DFT results

PBE0-D3(BJ)/SMD//B3LYP-D4 with 12 explicit outer waters run on the aqueous equilibrium [MoO2(C6H4O2)(OH)(H2O)]⁻ + C6H6O2 ⇌ [MoO2(C6H4O2)(C6H5O2)(H2O)]⁻ + H2O, ligand, in any protonation state: catecholate (remark: not checked against measurements, and ωB97M-V/SMD's mean absolute error on binding constants is 2.5 log units) finished: log10 of the equilibrium constant at 25 °C = 3.3
r²SCAN-D4/SMD//B3LYP-D4 with no outer waters run on reaction of [Zr(OH)4(H2O)2] with C9H7NO in water to give [Zr(C9H6NO)(OH)3(H2O)] and 2 H2O, ligand, in any protonation state: 8-hydroxyquinolinate (remark: not checked against measurements, and ωB97M-V/SMD's mean absolute error on binding constants is 9.3 log units) finished: log10 of the equilibrium constant at 25 °C = 7.4
LC-ωPBE-D3(BJ)/SMD//B3LYP-D4 with no outer waters run on aqueous ligand substitution [Sb(OH)6]⁻ + C2H5NO2 → [Sb(C2H4NO2)(OH)5]⁻ + H2O, ligand, in any protonation state: glycinate (remark: not checked against measurements, and ωB97M-V/SMD's mean absolute error on binding constants is 9.3 log units) finished: log10 of the equilibrium constant at 25 °C = -1.4
ωB97M-V/SMD//B3LYP-D4 with 12 explicit outer waters run on aqueous ligand substitution [Ge(OH)5]⁻ + C9H7NO → [Ge(C9H6NO)(OH)4]⁻ + H2O, ligand, in any protonation state: 8-hydroxyquinolinate (remark: not checked against measurements, and ωB97M-V/SMD's mean absolute error on binding constants is 2.5 log units) finished: log10 of the equilibrium constant at 25 °C = 6.8, standard Gibbs energy of reaction at 25 °C = -38.9 kJ/mol
ωB97M-V/SMD//B3LYP-D4 with no outer waters run on the aqueous equilibrium [Ti(C2O4)2(OH)2]²⁻ + C2H2O4 ⇌ [Ti(C2O4)3]²⁻ + 2 H2O, ligand, in any protonation state: oxalate (remark: not checked against measurements, and ωB97M-V/SMD's mean absolute error on binding constants is 9.3 log units) finished: log10 of the equilibrium constant at 25 °C = 6.2, standard Gibbs energy of reaction at 25 °C = -35.4 kJ/mol
LC-ωPBE-D3(BJ)/SMD//B3LYP-D4 with no outer waters run on the aqueous equilibrium [Ge(C2H4NO2)(OH)4]⁻ + C2H5NO2 ⇌ [Ge(C2H4NO2)2(OH)3]⁻ + H2O, ligand, in any protonation state: glycinate (remark: not checked against measurements, and ωB97M-V/SMD's mean absolute error on binding constants is 9.3 log units) finished: log10 of the equilibrium constant at 25 °C = 0.4